Simulation summary

According to HSE06 hybrid DFT, SrTiO₃ (STO) in R3m has a computed band-gap energy of 3.59 eV. Experimentally, SrTiO3 (perovskite, Pm-3m) has a band gap of 3.3 eV.